{"compound": "VNO2F6", "space_group": "Cmmm", "system": "at 2 GPa", "method": "optPBE-vdW", "average volume per atom [A^3/atom]": 12}
{"compound": "Mg₄Au", "space_group": "I4/mmm, #139", "method": "DFT-PBEsol", "average volume per atom [A^3/atom]": 20}
{"compound": "CsLi2Sb", "space_group": "R-3m", "method": "DFT-PBEsol", "average volume per atom [A^3/atom]": 31}
{"compound": "GaTa₈", "space_group": "I4/mmm, #139", "method": "DFT-PBEsol", "average volume per atom [A^3/atom]": 17}
{"compound": "AgHg2Ga", "space_group": "R3m", "method": "DFT (LDA)", "average volume per atom [A^3/atom]": 19}
{"compound": "PtAgMo", "space_group": "I4mm, #107", "method": "OFR2", "average volume per atom [A^3/atom]": 16}
{"compound": "Ni₂LuSi₂", "space_group": "I4/mmm, #139", "system": "-2% uniaxial strain along [100]", "method": "SOGGA", "average volume per atom [A^3/atom]": 14}
{"compound": "LaCsO₂", "space_group": "P6₃/mmc, #194", "method": "DFT-HSE06", "average volume per atom [A^3/atom]": 21}
{"compound": "In₃P₂As", "space_group": "P3̄m1, #164", "method": "GFN1-xTB (tight binding)", "average volume per atom [A^3/atom]": 20}
{"compound": "AlAu₂Mg", "space_group": "P4/mmm, #123", "method": "DFT-PBEsol", "average volume per atom [A^3/atom]": 17}
{"compound": "ordered ZnSe₀.₅Te₀.₅", "space_group": "P3m1, #156", "method": "r²SCAN+rVV10+SOC", "average volume per atom [A^3/atom]": 25}
{"compound": "Al₂MoTi₃", "space_group": "P3̄m1, #164", "method": "vdW-DF-cx", "average volume per atom [A^3/atom]": 16}
{"compound": "InAu₅Sb", "space_group": "P4/mmm, #123", "method": "DFT-PBEsol", "average volume per atom [A^3/atom]": 20}
{"compound": "HgCd₂Se₃", "space_group": "Cc, #9", "system": "+0.75% biaxial strain in the (001) plane", "method": "MACE-MPA-0 (machine-learned potential)", "average volume per atom [A^3/atom]": 31}
{"compound": "BaSnF₆ (barium hexafluorostannate)", "space_group": "R3̄m, #166", "method": "DFT-r2SCAN", "average volume per atom [A^3/atom]": 15}
{"compound": "Al₅W", "space_group": "R3̄c, #167", "method": "DFT-PBEsol", "average volume per atom [A^3/atom]": 15}